DFT results

A surface Pd atom (bonded to 9 Pd, and to C of the adsorbate; 0.2 Å above the adsorbate-free surface's top heavy atom; one of 2 alike) beside reacted GaMe3 (split into CH3Ga (on Pd) and 2 × CH3 (on Pd)) on uncovered (111) face of palladium (0.95 nm⁻² coverage) was studied in r2SCAN+rVV10 (remark: other products may be lower), where its shortest bond length Pd-Pd equals 2.74 Å, its longest bond length Pd-Pd equals 2.87 Å and its bond length Pd-C (to the adsorbate) equals 2.04 Å.